Calculated properties

Q: What does HSE06 give for AlIn5P4Sb2 (space group Pmm2)?
A: The computed Eg (direct) is 0.778 eV.

Q: What does PBEsol give for ScPtCuZn (space group F-43m)?
A: The electronic DOS in a window of about ±0.2 eV centered on the Fermi energy is 0.502 states/eV per atom and the average Fermi velocity is 6.322 10⁵ m/s.

Q: What does HSE06 give for GdKO2 (space group R-3m)?
A: The computed band gap is 5.01 eV.

Q: What does r2SCAN+rVV10 give for Rb3TaTe4 (space group I-43m) (+3.6% biaxial strain in the (001) plane, other dimensions held)?
A: The computed band gap is 1.67 eV.